First-principles data

Within rev-vdW-DF2, the band of the bend of OH bonded to Si (mixed with the Si-O stretch of OH bonded to Si; the lower in wavenumber of 2 such; 3 modes per cell) at the reacting site after the step Hf-O-H* + TiCl4 → Hf-O-TiCl3* + HCl (earlier: HfCl4 binds at O-H and loses Cl as HCl, then H2O replaces the grafted group's Cl with OH, releasing HCl (three times)) on α-cristobalite SiO2(101) surface with 4.9 single silanol groups per nm² (cell area 1.6 nm²) (remark: not checked against measurements; the product may have lower forms) is found to have an integrated IR absorption intensity per cell, polarised along the surface normal of 110 km/mol.